DFT results

PBEsol predicts that Mg3Zn2CdTe6 (magnesium zinc cadmium telluride) (P31m, no. 157) (remark: doubtful) has a static dielectric constant of 9.7.

PBE gives a free-standing 2D crystal of HfTe5 (hafnium telluride) a work function Φ of 4.52 eV.

r²SCAN+D3(BJ) predicts that the (0001) facet of α-Ga2O3 (thickness t = 11.2 Å) has an ionization potential (IP) of 7.01 eV.

WC gives a free-standing 2D crystal of SnPb3S2Se2 (remark: doubtful) an ionization potential (IP) of 4.50 eV.

PBEsol predicts that SnSiGe2 (P3m1, no. 156) has a cell length a of 4.118 Å and a unit cell dimension c of 6.791 Å.

HSE06@PBE predicts that the (11-20) facet of SrZrO2 (strontium zirconium oxide) (R3m, no. 160) (thickness t = 7.3 Å) (remark: doubtful: the step to a band edge, which was taken from another method's bands, may not hold here) has an ionization potential (IP) of 2.48 eV.

PBEsol gives BaSrRh4Ge4 (barium strontium rhodium germanide) (C2/m, no. 12) a lowest optical phonon frequency at Γ (imaginary shown as negative) of 64.94 1/cm.

r2SCAN predicts that a neutral As vacancy (site 2 of 4) in GaAl2BAs4 (Pm) (32-atom cell) (remark: doubtful: the result may have an error that comes from the set-up or the analysis) has an avg. 1NN radial relaxation around the defect (+ outward, − inward) of 0.400 Å.

PBEsol gives a (100)-cut slab of ZrO2 (zirconium oxide) (thickness ≈ 8 Å) a CBM depth below vacuum of 3.74 eV.

PBE gives the (110) surface of Li9Al4 (P-1) (13.0 Å film) a surface energy σ of 0.94 J m-2.

PBE+D3(BJ) gives the (10-10) surface of lonsdaleite (C) (P63/mmc) (6.5 Å film, hydrogen-capped) a surface energy γ relative to the bulk crystal and gas-phase H2 of -0.470 J m-2.

r²SCAN+D3(BJ) gives Sn4SeS7 (P3m1, no. 156) a density ρ of 4.592 g/cm³, an average nearest-neighbor distance ⟨d_NN⟩ of 2.581 Å, a cell length a of 7.359 Å, a unit cell dimension c of 6.002 Å, a mean nearest-neighbour (NN) distance of sulfur for a coordination number of 3 of 2.574 Å and a mean nearest-neighbour (NN) distance of selenium for a coordination number of 3 of 2.676 Å.

r2SCAN predicts that substitutional Pb on the Al site (site 3 of 5) in Al5P2As3 (R3m, no. 160) (site fraction 1/15) has a cell length a of 3.991 Å, a unit cell dimension c of 48.86 Å, a mean distance between the dopant and its 4 nearest neighbours of 2.733 Å and a relative change in mean atomic volume of 2.688 %.

PBE predicts that the (11-20) facet of intermetallic WCo (P-6m2, no. 187) (thickness t = 8.1 Å) has a mean density of states in a window of roughly ±0.2 eV centred on E_F of 1.099 states/eV per atom, a spin polarization near the Fermi level of -10.85 % and a maximum local spin moment of 1.020 μB.

PBE predicts that substitutional Ti on the Y site in YLuO3 (yttrium lutetium oxide) (P3m1, no. 156) (site fraction 1/6) has a substitution energy of 2.64 eV.

PBE predicts that the (110) surface of zinc-blende BP (F-43m) (11.2 Å film) (remark: doubtful: it includes the strain energy of another functional's geometry) has a surface energy σ of 1.98 J m-2.